Relaxed structures from a DFT study of interstitial O at the threading edge (a-type) dislocation in AlN (P63mc)

They can include metastable forms and reference structures, such as a clean host or a free molecule. Learned potentials proposed many of the starting structures, and made any amorphous part.

The defect in the dipole's cell (Al340N340O, charge -1, net moment 1 μB), relaxed in r2SCAN:
681
Lattice="26.4386 0 -0.0002 1.6211 26.9622 -0.0001 0 0 9.9566" pbc="T T T"
Al 17.786 13.772 0.003
Al 14.877 14 0
Al 19.307 16.421 0.014
Al 16.408 16.675 0.007
Al 13.467 16.863 0.002
Al 18.034 19.339 0.023
Al 15.062 19.52 0.011
Al 12.033 19.633 0
Al 20.142 21.871 0.005
Al 16.89 22.121 0.013
Al 13.715 22.265 0.001
Al 18.781 24.622 -0.001
O 23.583 18.786 1.722
N 8.982 9.052 1.824
N 22.192 16.225 1.846
N 25.085 16.396 1.839
N 26.341 19.325 1.822
N 24.37 21.907 1.811
N 22.191 0.149 1.899
N 18.918 0.167 1.905
N 15.597 0.347 1.906
N 25.512 0.281 1.893
N 2.391 0.442 1.893
N 5.704 0.605 1.897
N 12.276 0.554 1.905
N 8.988 0.664 1.903
N 20.568 2.81 1.898
N 23.806 2.831 1.896
N 0.65 2.949 1.895
N 17.327 2.883 1.903
N 3.966 3.115 1.897
N 14.027 3.059 1.905
N 7.324 3.312 1.903
N 10.673 3.286 1.905
N 19.009 5.506 1.898
N 22.186 5.474 1.894
N 25.376 5.524 1.893
N 15.807 5.619 1.904
N 2.168 5.656 1.898
N 12.527 5.835 1.911
N 5.467 5.873 1.907
N 8.986 6.243 1.935
N 20.658 8.179 1.888
N 23.721 8.182 1.884
N 17.615 8.269 1.891
N 26.775 8.28 1.882
N 14.626 8.445 1.889
N 3.335 8.469 1.879
N 11.751 8.725 1.863
N 6.206 8.758 1.857
N 19.208 10.943 1.885
N 22.189 10.878 1.877
N 25.174 10.94 1.872
N 1.683 11.124 1.872
N 16.268 11.12 1.889
N 4.586 11.374 1.869
N 13.368 11.357 1.881
N 7.485 11.615 1.859
N 10.478 11.606 1.863
N 20.714 13.603 1.875
N 23.666 13.592 1.86
N 17.8 13.796 1.89
N 26.589 13.777 1.861
N 3.056 14.025 1.867
N 14.893 14.024 1.889
N 5.986 14.231 1.867
N 11.971 14.227 1.879
N 8.98 14.299 1.872
N 19.321 16.453 1.893
N 1.53 16.684 1.855
N 16.419 16.699 1.897
N 4.475 16.875 1.865
N 13.477 16.88 1.889
N 7.47 16.974 1.874
N 10.485 16.976 1.881
N 20.927 19.088 1.884
N 18.041 19.359 1.909
N 2.884 19.511 1.855
N 15.064 19.531 1.899
N 5.915 19.627 1.873
N 12.035 19.638 1.89
N 8.977 19.671 1.882
N 20.154 21.875 1.94
N 16.894 22.111 1.917
N 27.492 22.064 1.865
N 4.229 22.222 1.876
N 7.396 22.313 1.885
N 10.556 22.326 1.893
N 13.716 22.257 1.902
N 22.165 24.386 1.906
N 18.774 24.597 1.915
N 25.58 24.584 1.883
N 2.457 24.743 1.883
N 15.46 24.811 1.908
N 5.733 24.893 1.888
N 12.205 24.945 1.901
N 8.976 24.972 1.895
Al 25.062 18.164 2.43
Al 1.449 18.488 2.441
Al 25.92 21.1 2.425
Al 23.958 23.586 2.434
Al 27.275 23.838 2.447
Al 18.94 1.978 2.478
Al 22.188 1.953 2.475
Al 15.646 2.146 2.481
Al 25.471 2.066 2.474
Al 2.337 2.227 2.475
Al 5.67 2.405 2.477
Al 12.317 2.357 2.482
Al 8.993 2.476 2.479
Al 20.591 4.607 2.48
Al 23.79 4.626 2.478
Al 0.58 4.735 2.479
Al 17.387 4.682 2.483
Al 3.855 4.899 2.482
Al 14.13 4.85 2.486
Al 7.222 5.102 2.501
Al 10.784 5.074 2.507
Al 19.108 7.301 2.486
Al 22.19 7.269 2.482
Al 25.279 7.318 2.481
Al 1.908 7.444 2.482
Al 16.054 7.413 2.49
Al 4.902 7.634 2.485
Al 13.061 7.603 2.491
Al 7.717 7.936 2.496
Al 10.227 7.91 2.494
Al 20.682 9.97 2.484
Al 23.7 9.973 2.479
Al 17.687 10.064 2.488
Al 26.701 10.074 2.477
Al 14.739 10.246 2.487
Al 3.216 10.266 2.476
Al 6.114 10.529 2.475
Al 11.839 10.504 2.481
Al 8.978 10.75 2.476
Al 19.21 12.728 2.487
Al 22.19 12.658 2.478
Al 25.175 12.724 2.47
Al 1.671 12.919 2.468
Al 16.28 12.919 2.489
Al 13.371 13.148 2.485
Al 4.579 13.162 2.471
Al 7.496 13.365 2.478
Al 10.458 13.358 2.483
Al 20.708 15.367 2.487
Al 23.683 15.355 2.463
Al 17.8 15.589 2.493
Al 26.599 15.564 2.457
Al 3.054 15.822 2.462
Al 14.894 15.82 2.491
Al 5.993 16.006 2.473
Al 11.957 16.002 2.487
Al 8.976 16.069 2.48
Al 22.22 17.947 2.466
Al 19.395 18.238 2.494
Al 16.496 18.496 2.499
Al 4.423 18.661 2.463
Al 13.519 18.667 2.489
Al 7.452 18.755 2.474
Al 10.495 18.757 2.482
Al 18.419 21.126 2.495
Al 2.673 21.291 2.451
Al 15.257 21.314 2.489
Al 5.829 21.411 2.465
Al 12.114 21.423 2.482
Al 8.975 21.456 2.475
Al 20.413 23.671 2.481
Al 17.062 23.896 2.487
Al 4.124 24.004 2.461
Al 13.8 24.046 2.483
Al 7.366 24.101 2.47
Al 10.581 24.116 2.477
Al 22.181 26.224 2.469
Al 18.844 26.4 2.478
Al 25.503 26.352 2.469
Al 2.384 26.523 2.468
Al 15.518 26.607 2.481
Al 5.696 26.683 2.47
Al 12.231 26.744 2.479
Al 8.974 26.769 2.475
Al 21.492 20.709 2.645
N 22.831 20.708 4.096
N 7.688 7.842 4.346
N 10.26 7.824 4.348
N 8.977 10.72 4.333
N 23.681 15.338 4.34
N 26.597 15.556 4.343
N 22.173 17.922 4.309
N 24.996 18.187 4.288
N 1.446 18.461 4.333
N 25.914 21.081 4.34
N 18.933 2.007 4.391
N 22.189 1.982 4.387
N 25.473 2.096 4.383
N 15.64 2.175 4.393
N 2.341 2.259 4.385
N 5.676 2.433 4.391
N 12.31 2.385 4.397
N 8.993 2.5 4.394
N 20.592 4.622 4.385
N 23.79 4.644 4.382
N 17.388 4.698 4.389
N 0.577 4.755 4.382
N 3.851 4.921 4.387
N 14.132 4.871 4.393
N 7.236 5.133 4.397
N 10.764 5.109 4.399
N 19.112 7.299 4.378
N 22.19 7.27 4.375
N 25.275 7.319 4.372
N 1.893 7.437 4.369
N 16.066 7.404 4.378
N 4.87 7.609 4.364
N 13.09 7.577 4.371
N 17.679 10.047 4.376
N 20.679 9.959 4.373
N 23.701 9.964 4.367
N 26.706 10.061 4.364
N 3.221 10.246 4.363
N 14.731 10.223 4.376
N 6.118 10.499 4.354
N 11.834 10.475 4.363
N 22.187 12.642 4.363
N 19.194 12.704 4.373
N 25.183 12.708 4.355
N 1.683 12.901 4.357
N 16.259 12.89 4.378
N 4.594 13.138 4.358
N 13.354 13.123 4.373
N 7.504 13.343 4.353
N 10.449 13.336 4.358
N 20.685 15.341 4.365
N 17.765 15.549 4.379
N 3.066 15.797 4.351
N 14.874 15.796 4.381
N 6.002 15.989 4.358
N 11.945 15.985 4.372
N 8.975 16.056 4.364
N 19.315 18.172 4.369
N 16.47 18.475 4.391
N 4.426 18.649 4.356
N 7.454 18.749 4.367
N 13.509 18.655 4.383
N 10.492 18.751 4.375
N 18.402 21.123 4.417
N 2.664 21.292 4.36
N 15.254 21.315 4.399
N 5.828 21.417 4.371
N 12.114 21.428 4.387
N 8.976 21.462 4.378
N 20.397 23.696 4.41
N 23.909 23.689 4.358
N 17.059 23.916 4.405
N 27.272 23.87 4.365
N 4.127 24.026 4.373
N 7.37 24.118 4.38
N 10.582 24.131 4.386
N 13.799 24.063 4.394
N 22.167 26.269 4.392
N 18.835 26.436 4.395
N 25.501 26.39 4.383
N 2.389 26.557 4.38
N 15.512 26.635 4.396
N 5.701 26.711 4.383
N 8.977 26.792 4.387
N 12.229 26.766 4.392
N 21.3 20.663 4.52
Al 12.539 5.841 4.947
Al 5.449 5.88 4.941
Al 8.98 6.298 4.865
Al 8.979 8.993 4.946
Al 25.066 16.425 4.944
Al 1.53 16.672 4.945
Al 23.485 19.052 4.936
Al 26.318 19.318 4.928
Al 2.86 19.503 4.949
Al 24.183 21.874 4.926
Al 27.43 22.072 4.94
Al 18.919 0.195 4.966
Al 22.196 0.168 4.959
Al 25.505 0.297 4.96
Al 15.596 0.376 4.97
Al 2.386 0.465 4.96
Al 5.701 0.625 4.962
Al 12.275 0.576 4.968
Al 8.986 0.682 4.964
Al 20.572 2.824 4.965
Al 23.809 2.848 4.962
Al 17.328 2.903 4.967
Al 0.646 2.969 4.961
Al 3.961 3.138 4.96
Al 14.027 3.082 4.966
Al 7.322 3.334 4.956
Al 10.671 3.312 4.958
Al 19.015 5.513 4.967
Al 22.188 5.482 4.965
Al 25.372 5.535 4.961
Al 15.818 5.627 4.964
Al 2.155 5.667 4.957
Al 20.66 8.176 4.97
Al 23.721 8.182 4.966
Al 17.619 8.26 4.973
Al 26.771 8.277 4.964
Al 14.632 8.428 4.973
Al 3.327 8.457 4.965
Al 6.209 8.722 4.958
Al 11.747 8.69 4.962
Al 19.203 10.928 4.976
Al 22.19 10.871 4.97
Al 25.179 10.935 4.964
Al 1.689 11.113 4.961
Al 16.258 11.098 4.976
Al 13.355 11.333 4.972
Al 4.596 11.354 4.962
Al 7.493 11.587 4.963
Al 10.465 11.577 4.967
Al 20.707 13.586 4.978
Al 23.671 13.588 4.963
Al 17.781 13.765 4.979
Al 26.595 13.776 4.955
Al 3.067 14.008 4.956
Al 14.876 13.999 4.977
Al 5.995 14.213 4.962
Al 11.954 14.206 4.973
Al 8.976 14.284 4.967
Al 22.191 16.219 4.971
Al 19.289 16.403 4.985
Al 16.402 16.674 4.985
Al 4.475 16.862 4.957
Al 13.464 16.863 4.98
Al 7.468 16.965 4.965
Al 10.477 16.965 4.972
Al 20.833 18.933 5.034
Al 18.022 19.331 5.002
Al 15.056 19.52 4.988
Al 5.904 19.624 4.961
Al 12.03 19.633 4.978
Al 8.97 19.669 4.969
Al 20.058 21.931 5.036
Al 16.888 22.119 4.988
Al 4.204 22.23 4.954
Al 7.387 22.321 4.963
Al 10.553 22.333 4.971
Al 13.715 22.265 4.979
Al 22.181 24.429 4.961
Al 18.776 24.637 4.978
Al 25.548 24.575 4.958
Al 2.438 24.758 4.953
Al 15.461 24.833 4.976
Al 5.725 24.91 4.959
Al 8.973 24.987 4.965
Al 12.204 24.961 4.971
N 11.751 8.724 6.842
N 6.206 8.758 6.835
N 8.981 9.052 6.803
N 4.586 11.375 6.847
N 7.484 11.614 6.837
N 10.478 11.606 6.841
N 23.663 13.601 6.84
N 26.583 13.79 6.841
N 3.055 14.025 6.845
N 5.985 14.23 6.846
N 8.979 14.299 6.85
N 22.177 16.233 6.833
N 25.066 16.437 6.819
N 1.53 16.684 6.832
N 4.473 16.874 6.843
N 23.48 19.063 6.771
N 26.353 19.327 6.801
N 2.88 19.508 6.835
N 24.292 21.911 6.773
N 27.473 22.068 6.832
N 22.188 0.149 6.876
N 18.915 0.17 6.885
N 15.596 0.348 6.885
N 25.511 0.281 6.872
N 2.391 0.441 6.871
N 5.704 0.605 6.875
N 12.276 0.554 6.883
N 8.988 0.664 6.881
N 20.568 2.81 6.876
N 23.806 2.831 6.874
N 0.65 2.949 6.874
N 17.326 2.884 6.881
N 3.965 3.115 6.876
N 14.026 3.059 6.883
N 7.324 3.312 6.881
N 10.673 3.286 6.883
N 19.009 5.506 6.876
N 22.186 5.475 6.872
N 25.376 5.524 6.872
N 15.807 5.619 6.882
N 2.168 5.657 6.876
N 12.527 5.835 6.889
N 5.467 5.873 6.885
N 8.986 6.243 6.914
N 20.658 8.18 6.867
N 23.721 8.184 6.863
N 17.615 8.268 6.87
N 26.774 8.282 6.861
N 14.626 8.444 6.867
N 3.335 8.471 6.857
N 19.207 10.941 6.863
N 22.189 10.88 6.856
N 25.173 10.945 6.851
N 1.681 11.128 6.851
N 16.266 11.116 6.867
N 13.367 11.356 6.859
N 20.709 13.602 6.855
N 17.792 13.785 6.867
N 14.89 14.021 6.867
N 11.969 14.226 6.857
N 19.29 16.427 6.867
N 16.407 16.694 6.876
N 13.471 16.88 6.867
N 7.469 16.974 6.852
N 10.482 16.976 6.86
N 20.8 18.993 6.869
N 18.001 19.351 6.89
N 15.046 19.533 6.876
N 5.913 19.626 6.85
N 12.028 19.639 6.868
N 8.973 19.671 6.86
N 20.087 21.884 6.917
N 16.881 22.11 6.89
N 4.222 22.221 6.853
N 7.394 22.312 6.863
N 10.553 22.326 6.871
N 13.71 22.258 6.88
N 22.154 24.39 6.888
N 18.771 24.6 6.892
N 25.574 24.581 6.869
N 2.454 24.742 6.861
N 15.458 24.812 6.886
N 5.732 24.893 6.866
N 12.204 24.945 6.879
N 8.975 24.972 6.873
Al 25.172 12.732 7.447
Al 1.666 12.927 7.446
Al 4.577 13.162 7.45
Al 23.677 15.374 7.439
Al 26.582 15.589 7.431
Al 3.05 15.821 7.441
Al 22.215 17.981 7.446
Al 24.974 18.251 7.395
Al 1.438 18.485 7.423
Al 4.42 18.661 7.441
Al 25.883 21.101 7.364
Al 2.659 21.29 7.422
Al 5.825 21.41 7.442
Al 23.943 23.578 7.422
Al 27.272 23.836 7.425
Al 4.122 24.003 7.438
Al 7.365 24.1 7.448
Al 25.501 26.351 7.447
Al 2.383 26.522 7.445
Al 5.695 26.682 7.448
Al 18.939 1.979 7.457
Al 22.188 1.952 7.453
Al 15.646 2.147 7.46
Al 25.47 2.065 7.453
Al 2.337 2.227 7.453
Al 5.67 2.405 7.455
Al 12.317 2.357 7.46
Al 8.992 2.476 7.458
Al 20.591 4.607 7.459
Al 23.789 4.626 7.456
Al 0.58 4.735 7.457
Al 17.387 4.682 7.462
Al 3.854 4.899 7.46
Al 14.13 4.85 7.465
Al 7.222 5.102 7.479
Al 10.784 5.074 7.485
Al 19.108 7.301 7.464
Al 22.191 7.269 7.46
Al 25.279 7.319 7.459
Al 1.907 7.445 7.461
Al 16.053 7.413 7.468
Al 4.901 7.634 7.463
Al 13.06 7.602 7.47
Al 7.717 7.936 7.474
Al 10.227 7.91 7.472
Al 20.683 9.97 7.463
Al 23.7 9.975 7.457
Al 17.686 10.063 7.467
Al 26.7 10.077 7.455
Al 14.737 10.244 7.466
Al 3.214 10.268 7.454
Al 6.113 10.529 7.453
Al 11.838 10.503 7.459
Al 8.977 10.75 7.454
Al 19.208 12.725 7.467
Al 22.19 12.662 7.456
Al 16.275 12.912 7.468
Al 13.368 13.146 7.464
Al 7.495 13.364 7.457
Al 10.457 13.357 7.461
Al 20.698 15.37 7.465
Al 17.782 15.572 7.475
Al 14.885 15.817 7.47
Al 5.991 16.005 7.451
Al 11.952 16.002 7.465
Al 8.974 16.069 7.459
Al 19.32 18.194 7.509
Al 16.467 18.493 7.479
Al 13.508 18.666 7.469
Al 7.45 18.755 7.452
Al 10.491 18.757 7.46
Al 21.416 20.631 7.483
Al 18.388 21.116 7.493
Al 15.248 21.314 7.468
Al 12.11 21.424 7.46
Al 8.972 21.456 7.453
Al 20.404 23.665 7.478
Al 17.059 23.895 7.465
Al 13.798 24.047 7.461
Al 10.58 24.116 7.455
Al 22.178 26.224 7.451
Al 18.843 26.4 7.46
Al 15.517 26.607 7.46
Al 12.231 26.744 7.457
Al 8.974 26.769 7.453
N 1.893 7.437 9.347
N 4.87 7.609 9.342
N 13.091 7.577 9.349
N 7.688 7.842 9.324
N 10.261 7.824 9.326
N 23.701 9.964 9.345
N 26.706 10.06 9.342
N 3.222 10.245 9.341
N 6.119 10.499 9.333
N 11.835 10.475 9.341
N 8.978 10.72 9.311
N 22.188 12.644 9.341
N 25.184 12.707 9.332
N 1.686 12.898 9.334
N 4.595 13.137 9.336
N 7.505 13.343 9.331
N 10.45 13.336 9.337
N 23.686 15.34 9.317
N 20.695 15.355 9.343
N 26.607 15.548 9.318
N 3.071 15.795 9.331
N 6.005 15.988 9.336
N 8.977 16.055 9.342
N 22.218 17.961 9.316
N 25.043 18.171 9.279
N 1.471 18.457 9.316
N 4.437 18.648 9.334
N 7.458 18.749 9.345
N 21.411 20.707 9.314
N 26.009 21.089 9.283
N 2.689 21.294 9.335
N 5.836 21.417 9.348
N 23.914 23.61 9.348
N 27.285 23.872 9.346
N 18.936 2.001 9.37
N 22.189 1.977 9.365
N 25.471 2.093 9.362
N 15.641 2.173 9.372
N 2.341 2.26 9.363
N 5.676 2.434 9.369
N 12.311 2.385 9.375
N 8.993 2.5 9.373
N 20.592 4.62 9.363
N 23.789 4.642 9.36
N 17.389 4.696 9.367
N 0.576 4.754 9.36
N 3.851 4.922 9.365
N 14.133 4.87 9.372
N 7.236 5.133 9.375
N 10.764 5.109 9.377
N 19.112 7.299 9.357
N 22.19 7.27 9.354
N 25.274 7.318 9.35
N 16.067 7.404 9.357
N 17.681 10.049 9.355
N 20.679 9.96 9.351
N 14.732 10.223 9.355
N 19.198 12.71 9.352
N 16.262 12.893 9.358
N 13.356 13.124 9.352
N 17.778 15.558 9.363
N 14.878 15.796 9.36
N 11.947 15.985 9.35
N 19.35 18.193 9.384
N 16.479 18.475 9.372
N 13.512 18.655 9.363
N 10.495 18.75 9.354
N 18.389 21.128 9.406
N 15.252 21.316 9.378
N 12.115 21.427 9.366
N 8.978 21.462 9.356
N 20.395 23.689 9.397
N 17.057 23.917 9.382
N 4.132 24.029 9.351
N 7.372 24.119 9.358
N 10.583 24.131 9.365
N 13.799 24.063 9.373
N 22.174 26.25 9.373
N 18.836 26.429 9.376
N 25.497 26.378 9.361
N 2.39 26.559 9.357
N 15.512 26.635 9.375
N 5.702 26.713 9.361
N 8.978 26.793 9.366
N 12.23 26.767 9.37
Al 8.98 6.298 9.843
Al 18.922 0.185 9.943
Al 22.196 0.162 9.938
Al 25.504 0.292 9.938
Al 15.598 0.372 9.948
Al 2.387 0.466 9.938
Al 5.702 0.626 9.94
Al 12.275 0.576 9.946
Al 8.987 0.682 9.943
Al 20.572 2.822 9.943
Al 23.808 2.846 9.94
Al 17.329 2.9 9.945
Al 0.645 2.967 9.939
Al 3.961 3.139 9.938
Al 14.028 3.082 9.944
Al 7.322 3.334 9.935
Al 10.672 3.312 9.937
Al 19.016 5.512 9.945
Al 22.188 5.482 9.943
Al 25.372 5.534 9.94
Al 15.819 5.626 9.942
Al 2.155 5.666 9.935
Al 12.539 5.841 9.925
Al 5.449 5.88 9.919
Al 20.66 8.177 9.948
Al 23.721 8.182 9.944
Al 26.771 8.276 9.942
Al 3.327 8.456 9.943
Al 6.209 8.722 9.936
Al 11.747 8.69 9.941
Al 8.98 8.993 9.924
Al 22.19 10.873 9.948
Al 25.18 10.934 9.941
Al 1.69 11.111 9.939
Al 4.596 11.353 9.94
Al 7.494 11.587 9.942
Al 10.465 11.577 9.945
Al 23.673 13.59 9.938
Al 26.598 13.771 9.93
Al 3.069 14.007 9.934
Al 5.996 14.212 9.94
Al 8.977 14.284 9.945
Al 22.204 16.241 9.938
Al 25.08 16.416 9.911
Al 1.535 16.669 9.921
Al 4.479 16.861 9.934
Al 7.47 16.965 9.943
Al 20.895 19.057 9.95
Al 23.556 19.09 9.884
Al 26.347 19.322 9.887
Al 2.877 19.505 9.924
Al 5.91 19.624 9.939
Al 8.974 19.669 9.948
Al 27.476 22.079 9.919
Al 4.218 22.233 9.932
Al 7.392 22.322 9.941
Al 10.554 22.334 9.949
Al 22.183 24.396 9.937
Al 25.555 24.56 9.932
Al 2.445 24.763 9.932
Al 5.728 24.912 9.938
Al 8.974 24.987 9.943
Al 12.205 24.961 9.949
Al 17.62 8.261 9.952
Al 14.633 8.428 9.952
Al 19.204 10.932 9.954
Al 16.259 11.1 9.955
Al 13.355 11.333 9.951
Al 20.712 13.596 9.953
Al 11.956 14.206 9.952
Al 10.479 16.965 9.951
Al 24.338 21.807 9.955
Al 15.462 24.833 9.954
